Simulation summary

barium strontium magnesium silicide (BaSrMg2Si2) (space group P4mm) | LDA | DOS near E_F (about ±0.4 eV): 0.180 states/eV per atom
Ta2WO8 (space group Cm), +1.5% biaxial strain in the (001) plane | PBEsol | lattice parameter a: 20.94 Å | unit-cell parameter b: 3.853 Å | lattice parameter c: 3.858 Å | crystallographic density D_x: 7.189 g/cc | average nearest-neighbor distance: 1.913 Å | (001) out-of-plane strain: -0.447 %
AgIn2PSe2 (space group I-4m2), (001) plane strained biaxially by +1%, remaining dimensions unchanged | HSE06 | calculated smallest direct gap: 0.801 eV | strain energy: 1.978 meV/atom | mean in-plane stress σ_∥ (positive = tensile): 1.133 GPa
VMo3S2Se6 (space group P3m1) | rVV10 | formation enthalpy: -0.69 eV atom⁻¹